Simulation summary

Ru in No. 194, Cl at a vacancy trap site, Cl coordination: 9 Ru, incl. E$_{f}$(vacancy), Cl source: Cl$_{2}$ gas; r²SCAN (remark: not checked against measurements); solution energy (without zero-point energy): 3.63 eV; solution energy (with zero-point energy): 3.66 eV
WC in No. 187, point defect H$_{\mathrm{i}}$, most stable position, H coordination: 3 W + 6 C, H source: H$_{2}$(g); r2SCAN+rVV10 on rescaled r2SCAN geometries (remark: not checked against measurements); solution energy (without zero-point energy): 0.56 eV; solution energy (with zero-point energy from r2SCAN): 0.71 eV
Al$_{3}$Sc in No. 221, point defect B$_{\mathrm{i}}$, B in its ground-state site, adjacent to 4 Al and 2 Sc, alpha-rhombohedral boron as the reference state; r²SCAN (remark: not checked against measurements); solution energy (without zero-point energy): 1.55 eV
an extra Pb atom in amorphous Al2O3, charge +3, Fermi level at mid-gap, mean over cells' lowest sites; r2SCAN+rVV10 on r2SCAN geometries (remark: not checked against measurements; a learned potential made the glass; charge or spin leaves the guest in some cells; the glass settled further in some cells); solution energy (against bulk Pb): 4.26 eV; solution energy (against a free Pb atom): 1.16 eV
interstitial In in a-C:H (36 at.% H), +1 charge state, Fermi level at the middle of the gap, averaged over supercells using the most stable site in each; DD-PBE0 on r2SCAN geometries (remark: not checked against measurements; the glass is a bond-switching model); solution energy (against a free In atom): -0.25 eV
RuTi in No. 221, bound H–vacancy pair, with the vacancy on the Ti site,, H with 2 Ru and 2 Ti neighbors, including Ti vacancy formation, chemical potentials from gaseous H$_{2}$ for H and the pure element for Ti; r2SCAN+rVV10 on rescaled r2SCAN geometries (remark: not checked against measurements; it has a very soft mode at the vacancy, so its vibrations are rough); solution energy (with zero-point energy from r2SCAN): 3.56 eV
hydrogenated amorphous silicon, with 10% H (modelled as H12Si108), one NH3 molecule, at one cell's lowest site, centred 1.62 Å from the nearest atom of the undisturbed glass, closest contact N to Si 1.90 Å; r2SCAN on r2SCAN+rVV10 geometries (remark: not checked against measurements; a learned potential made the glass; bonds of the glass change); solution energy (from the free gas, negative if bound): -0.97 eV
ordinary-density a-SiO$_{2}$ constructed with a bond-switching algorithm, one H2O molecule, lowest-energy interstitial site of one cell, centre 2.62 Å from the nearest pristine host atom, shortest contact with the host H···O 2.00 Å; rev-vdW-DF2 on r2SCAN+rVV10 geometries (remark: not checked against measurements; the glass is a bond-switching model); solution energy (from the free gas, negative if bound): -0.41 eV
Zn interstitial in a-Si$_{3}$N$_{4}$, charge 0 e, most stable site in each amorphous cell, cell-averaged; r2SCAN+rVV10 on r2SCAN geometries (remark: not checked against measurements; a learned potential made the glass; the guest binds to a flaw of the glass in some cells); solution energy (against bulk Zn): 0.56 eV; solution energy (against a free Zn atom): -1.13 eV
extra Na atom in organosilicate glass (SiCOH) with CH$_{2}$ as a quarter of its bridges, charge 0 e, most stable site in each amorphous cell, cell-averaged; r²SCAN (remark: not checked against measurements; the glass is a bond-switching model; charge or spin leaves the guest in some cells); solution energy (against bulk Na): 0.82 eV; solution energy (against a free Na atom): -0.26 eV
Ti$_{2}$N in No. 136, point defect Ni$_{\mathrm{N}}$, Δμ$_{i}$ ≤ 0 and vacancy E$_{f}$ ≥ 0 as the only bounds on the rich limits, no limits from other compounds; optB86b-vdW on r2SCAN geometries (remark: not checked against measurements); solution energy (Ti-rich, Ni from bulk Ni): 1.91 eV; solution energy (N-rich, Ni from bulk Ni): 6.26 eV
SiCO glass without hydrogen (carbon content 9 at.%, represented by Si$_{42}$C$_{10}$O$_{64}$), one CO molecule, lowest-energy interstitial site of one cell, centre 3.15 Å from the nearest pristine host atom, shortest contact with the host C···O 2.96 Å; r2SCAN on r2SCAN+rVV10 geometries (remark: not checked against measurements; the glass is a bond-switching model; for the intact gas, which may also react with the glass); solution energy (from the free gas, negative if bound): -0.10 eV
Ga interstitial in a-SiO$_{2}$, charge 0 e, most stable site in each amorphous cell, cell-averaged; HSE06 on r2SCAN geometries (remark: not checked against measurements; a learned potential made the glass); solution energy (against a free Ga atom): -0.04 eV
In_i in CDO (SiCOH), CH3/Si = 2/3, charge 0 e, most stable site in each amorphous cell, cell-averaged; PBEsol on r2SCAN geometries (remark: not checked against measurements; the glass is a bond-switching model); solution energy (against bulk In): 2.45 eV; solution energy (against a free In atom): -0.27 eV
TaC in No. 225, point defect Co$_{\mathrm{C}}$; r²SCAN (remark: not checked against measurements); solution energy (against bulk Co and diamond): 3.20 eV
Mo interstitial in a-Nb$_{2}$O$_{5}$, charge 0 e, most stable site in each amorphous cell, cell-averaged; r2SCAN+rVV10 on r2SCAN geometries (remark: not checked against measurements; a learned potential made the glass); solution energy (against bulk Mo): 0.59 eV; solution energy (against a free Mo atom): -5.39 eV
Ta$_{4}$N$_{3}$ in No. 139, point defect Ru$_{\mathrm{i}}$, ordered phase of the alloy; r²SCAN (remark: not checked against measurements); solution energy (against bulk Ru): 6.05 eV
Ru dissolved interstitially in amorphous silicon nitride SiN:H with 20% H, charge 0 e, most stable site in each amorphous cell, cell-averaged; PBEsol on r2SCAN geometries (remark: not checked against measurements; the glass is a bond-switching model; the glass settled further in some cells); solution energy (against bulk Ru): 1.89 eV; solution energy (against a free Ru atom): -5.88 eV
Ir interstitial in a-SiO$_{2}$, -1 charge state, Fermi level at the middle of the gap, averaged over supercells using the most stable site in each; r²SCAN (remark: not checked against measurements; a learned potential made the glass); solution energy (against bulk Ir): 5.87 eV; solution energy (against a free Ir atom): -1.23 eV
Ba interstitial in a-Al$_{2}$O$_{3}$, +2 charge state, Fermi level at the middle of the gap, averaged over supercells using the most stable site in each; r²SCAN (remark: not checked against measurements; a learned potential made the glass; the glass settled further in some cells); solution energy (against bulk Ba): -2.46 eV; solution energy (against a free Ba atom): -4.47 eV
vitreous Al$_{3}$O$_{3}$N, one He atom, lowest-energy interstitial site of one cell, centre 2.26 Å from the nearest pristine host atom, shortest contact with the host He···O 2.35 Å; rev-vdW-DF2 on r2SCAN+rVV10 geometries (remark: not checked against measurements; a learned potential made the glass); solution energy (from the free gas, negative if bound): 0.38 eV
TiAl$_{3}$ in No. 139, point defect Ta$_{\mathrm{Al}}$, energetically preferred inequivalent site, rich-limit μ set by the bulk elements or by vacancies forming spontaneously, secondary compounds excluded; optB86b-vdW on r2SCAN geometries (remark: not checked against measurements); solution energy (Ti-rich, Ta from bulk Ta): 0.17 eV; solution energy (Al-rich, Ta from bulk Ta): 0.71 eV
Bi interstitial in a-SiO$_{2}$, -1 charge state, Fermi level at the middle of the gap, averaged over supercells using the most stable site in each; r2SCAN+rVV10 on r2SCAN geometries (remark: not checked against measurements; a learned potential made the glass); solution energy (against bulk Bi): 4.46 eV; solution energy (against a free Bi atom): 1.92 eV
Ti$_{5}$Si$_{3}$ in No. 193, point defect O$_{\mathrm{i}}$, ground-state configuration, O adjacent to 6 Ti, O$_{2}$ gas as the O reservoir; r2SCAN+rVV10 on rescaled r2SCAN geometries (remark: not checked against measurements); solution energy (without zero-point energy): -5.88 eV; solution energy (with zero-point energy from r2SCAN): -5.86 eV
MoSi$_{2}$ in No. 139, point defect Au$_{\mathrm{Mo}}$; PBEsol on r2SCAN geometries (remark: not checked against measurements; may not be converged with the cell's size); solution energy (against bulk Au and bulk Mo): 3.82 eV
extra Ca atom in amorphous sp²-bonded BN, +2 charge state, Fermi level at the middle of the gap, averaged over supercells using the most stable site in each; DD-PBE0 on r2SCAN geometries (remark: not checked against measurements; the glass is a bond-switching model; the glass settled further in some cells; this method may prefer other sites); solution energy (against a free Ca atom): -3.77 eV
TiAlN$_{2}$ in No. 141, point defect Ag$_{\mathrm{Al}}$, ordered phase of the alloy; optB86b-vdW on r2SCAN geometries (remark: not checked against measurements); solution energy (against bulk Ag and bulk Al): 5.34 eV
Si$_{30}$C$_{10}$O$_{55}$H$_{30}$ supercell representing OSG (SiCOH) with 1 terminal methyl per 3 Si, one He atom, lowest-energy interstitial site of one cell, centre 2.77 Å from the nearest pristine host atom, shortest contact with the host He···H 2.79 Å; rev-vdW-DF2 on r2SCAN+rVV10 geometries (remark: not checked against measurements; the glass is a bond-switching model); solution energy (from the free gas, negative if bound): -0.05 eV
Ir interstitial in a-Si$_{3}$N$_{4}$, charge 0 e, most stable site in each amorphous cell, cell-averaged; r2SCAN+rVV10 on r2SCAN geometries (remark: not checked against measurements; a learned potential made the glass; the guest binds to a flaw of the glass in some cells; the glass settled further in some cells); solution energy (against bulk Ir): 2.29 eV; solution energy (against a free Ir atom): -5.28 eV
amorphous silicon oxyfluoride (SiOF) whose F atomic fraction is 7% (represented by Si$_{36}$F$_{8}$O$_{68}$), one H2 molecule, lowest-energy interstitial site of one cell, centre 2.77 Å from the nearest pristine host atom, shortest contact with the host H···F 2.61 Å; rev-vdW-DF2 on r2SCAN+rVV10 geometries (remark: not checked against measurements; the glass is a bond-switching model); solution energy (from the free gas, negative if bound): -0.10 eV
hydrogenated amorphous silicon carbonitride (SiCN:H) with 39% H (modelled as Si36N22C28H54), one H2O molecule, at one cell's lowest site, centred 2.09 Å from the nearest atom of the undisturbed glass, closest contact H to N 1.90 Å; r2SCAN+rVV10 (remark: not checked against measurements; the glass is a bond-switching model; for the intact gas, which may also react with the glass); solution energy (from the free gas, negative if bound): -0.61 eV; zero-point correction to the solution energy: 0.10 eV
Ni interstitial in a-SiO$_{2}$, +2 charge state, Fermi level at the middle of the gap, averaged over supercells using the most stable site in each; r²SCAN (remark: not checked against measurements; a learned potential made the glass); solution energy (against bulk Ni): 4.13 eV; solution energy (against a free Ni atom): -0.46 eV